Calculated properties

compound & symmetry & case & theory & remark & lattice thermal conductivity at 200 K [W/(m K)] & lattice thermal conductivity at 400 K [W/(m K)] & lattice thermal conductivity at 600 K [W/(m K)] \\
\hline
3C-SiC & F-43m & Y on Si's site, charge -1, no free-carrier scattering, 1e20 defects/cm³ & r2SCAN + T-matrix and Boltzmann transport & this method missed its lab check on dopants that give free carriers; the defect's scattering is probably a little low; may not be converged in the phonon mesh & 266 & 163 & 119 \\